Calculated properties

the aqueous cleavage of the Zr-O bond of Zr(OH)3-OZr(OH)3 (a cluster model of ZrO2) by HBr (3 further explicit waters, etchant at 1 mol/L, its parts already together, a path on which the metal first binds the new group) was studied in LC-ωPBE-D3(BJ)/SMD//B3LYP-D4 (remark: this method missed its lab check; includes the metal's uptake of water; the metal may hold too few waters; forms with a further bridge, which can be much lower, were left out), where its G(reactant complex) − G(separated reactants) at 25 °C equals -96.9 kJ mol⁻¹, its free energy of the Zr–Br bond-forming transition state TS1 relative to the isolated reactants at 25 °C equals -71.3 kJ mol⁻¹, its relative free energy of the pre-cleavage intermediate carrying a new non-aqua ligand on the metal (25 °C, sum of isolated reactants set to zero) equals -114.7 kJ mol⁻¹, its Gibbs free energy of TS2 (Zr–O bond cleavage) relative to the separated reactants at 25 °C equals -62.7 kJ mol⁻¹ and its free energy of the product complex with respect to the isolated reactants at 25 °C equals -74.8 kJ mol⁻¹.
the gas-phase reaction Co(guan)3 → Co(guan)2 + guan (guan: N,N'-diisopropyl-2-dimethylamidoguanidinato) was studied in ωB97M-V//PBE0-D3(BJ) (remark: not checked against measurements; the functionals disagree widely; a ground state's spin is unsure), where its BDE at 298 K equals 141.0 kJ mol⁻¹, its Δ_rG (298 K, 1 bar) equals 54 kJ mol⁻¹, its Δ_rG (500 K, 1 bar) equals -2 kJ mol⁻¹ and its Δ_rG (700 K, 1 bar) equals -55 kJ mol⁻¹.
Ag on Ge's site in rutile GeO2 [P42/mnm] (in its lowest form at each charge) was studied in HSE06 (remark: not checked against measurements), where its relaxation volume (charge state +1, electron reservoir at the VBM) equals 5.1 Å³, its ΔV_rel (q = +1, E_F = E_C) equals 13.5 Å³, its slope of defect formation energy vs. (001) biaxial tensile strain, charge state +1, Fermi level at VBM equals -64 meV/% and its strain sensitivity of the charged-state formation energy at the VBM, q = +1, uniaxial tensile stress along [100], signed per unit tensile strain equals -18 meV/%.
the gas-phase reaction Al(C2H5)2(hfac) → Al(CF2C(O)CHC(CF3)O)(C2H5) + CH3CH2F (hfac: hexafluoroacetylacetonate) was studied in optB88-vdW//PBE0-D3(BJ) (remark: not checked against measurements), where its reaction enthalpy at 298 K equals 100.3 kJ mol⁻¹.
Within transition-state theory on r2SCAN+rVV10, trimethylindium adsorbed on a full inhibitor layer of aniline (bound by aniline → C6H6N* + ½ H2; 2.6 per nm²), less one molecule per cell, on bare Mo(110) slab (1.54 nm² periodic slab model) (remark: not checked against measurements; with estimated vibrations) is found to have an Arrhenius desorption activation energy of the intact molecule at 250 °C of 2.18 eV, a log10 of the pre-exponential factor for molecular desorption in s⁻¹ at 250 °C of 18.7, a log10[k_des,mol (s⁻¹)] at 150 °C of -7.2, a log10[k_des,mol (s⁻¹)] at 250 °C of -2.3 and a log10[k_des,mol (s⁻¹)] at 350 °C of 1.1.
Within r²SCAN, Cl at the Ir(111)/TaN(0001) coincidence interface with Ta-terminated WC-type TaN (interfacial solute density of one atom per 1.02 nm², 16:13 surface cells in coincidence at 13.9°, TaN side strained by 2.7% and 2.7%) (remark: not checked against measurements; an idealized interface, with no sites tried inside the TaN; the host has moments that may be an artifact; the conductor would break within itself first) is found to have an E_seg,FS (solute, bulk Ir substitutional site to TaN fracture surface, negative if bound) of -8.43 eV.
Within ωB97M-V/C-PCM//B3LYP-D4, the aqueous cleavage of the Si-O bond of Si(OH)-O at a corner of the cage Si4O6, whose other corners bear H (a cluster model of SiO2) by HF2⁻ (associative pathway, 3 additional explicit waters, etchant concentration 1 mol/L) (remark: this method missed its lab check) is found to have a Gibbs free energy barrier at 25 °C (largest rise from the reactants or any preceding minimum) of 34.0 kJ mol⁻¹ and a log10(k_Eyring/s⁻¹) per bond at 25 °C with 1 mol/L etchant of 6.8.
The reaction MoOCl4 → MoOCl3* + Cl* on amorphous MoO3 with 4.1 OH per nm² (a model of molybdenum's native oxide) (1.46 nm² cell, gas at 10 Pa) was studied in transition-state theory on ωB97M-V//r2SCAN+rVV10 (remark: r2SCAN+rVV10 missed its lab check on sticking probabilities; from a constrained structure, not a true saddle; one patch of a glass that a learned potential made; with estimated vibrations), where its Arrhenius parameter E_a for the rate constant from the adsorbed state at 250 °C equals 0.74 eV, its log10 of the forward rate constant from the adsorbed state (s⁻¹) at 250 °C equals 5.3, its log10 of the rate constant of the reverse reaction in s⁻¹ at 250 °C equals 6.1 and its log10(forward TOF / s⁻¹) at 250 °C, without the back reaction equals -0.2.
Within HSE06, V_O + 2 H near the a-Al2O3/a-SiO2 interface (distance from interface 1 into the amorphous Al2O3: 0.6 Å) (remark: one site in one model; includes a wider rearrangement of the stack; not checked against measurements) is found to have an energy of reaction for passivation, atoms referenced to H2 molecules, Fermi energy at midgap of a-Al2O3 (negative = exothermic) of -1.15 eV.
Within transition-state theory on optB88-vdW//r2SCAN+rVV10, RuO4 adsorbed on a full inhibitor layer of pivalic acid (bound by tBuCOOH → C5H9O2* + ½ H2; 3.4 per nm²) on bare Cu(111) slab (1.48 nm² periodic slab model) (remark: not checked against measurements; the inhibitors move aside, over an unknown barrier; with estimated vibrations) is found to have an Arrhenius desorption activation energy of the intact molecule at 250 °C of 2.48 eV, a log10[k_des,mol (s⁻¹)] at 150 °C of -12.6, a log10[k_des,mol (s⁻¹)] at 250 °C of -6.9 and a log10[k_des,mol (s⁻¹)] at 350 °C of -3.1.
Within r2SCAN ΔSCF on r2SCAN+rVV10 geometries, a Hf atom (in C4H13HfN2; bonded to H and 2 N, and to 2 O of the surface) of the adsorbed product of the step O-Hf(NMe2)3* → O-HfH(NMe2)2* + MeN=CH2 (earlier: Hf(NMe2)4 binds at O-H and loses NMe2 as HNMe2) on (-111)-oriented monoclinic HfO2 after surface hydroxylation (2.3 × 10¹⁴ terminal and 2.3 × 10¹⁴ bridging OH groups/cm²) (areal coverage of 0.76 per square nanometer) (remark: not checked against measurements; the product may have lower forms; less sure for a transition metal in a compound) is found to have a Hf 4f7/2 BE shift vs. Hf coordinated by 4 N in a free TDMAH molecule of 0.38 eV, an initial-state part of the Hf 4f7/2 shift (relative to Hf bonded to 4 N in gaseous Hf(NMe2)4) of 1.26 eV and a final-state (screening) part of the Hf 4f7/2 shift (relative to Hf bonded to 4 N in gaseous Hf(NMe2)4) of -0.88 eV.
Within rev-vdW-DF2, Ti(CH2)(CH3)(ads) on TiSi2(021) (C49 structure, Si termination, a < c < b) is found to have a total net Bader charge summed over the adsorbate atoms of -0.32 e, a ΔΦ upon adsorption (1 adsorbate per 1.36 nm²) of -0.26 eV and a wavenumber of the stiffest harmonic adsorbate mode of 2992 cm^-1.